Computed values

HSE06 hybrid DFT run on Zr3TiAs4 (zirconium titanium arsenide) in No. 156, (11-20)-oriented surface, 5.6 Å thick finished: density of states within about 0.2 eV of the Fermi energy = 0.349 states/eV per atom
HSE06 hybrid DFT run on Rb2CuAuCl6 (rubidium copper gold chloride) in No. 139 finished: computed band gap Eg = 1.38 eV